According to DFT (PBEsol), a (112̄0)-oriented Ti₂C surface (R3̄m, No. 166) (4.6-Å-thick slab) has a mean density of states in a window of roughly ±0.2 eV centred on EF of 1.206 states/eV per atom.

At the DFT (PBE) level, a (0 1 0)-oriented ordered Ba₀.₅Sr₀.₅Rh₂Ge₂ surface (C2/m, No. 12) (8.4-Å-thick slab) shows a mean density of states in a window of roughly ±0.2 eV centred on EF of 0.528 states/eV per atom.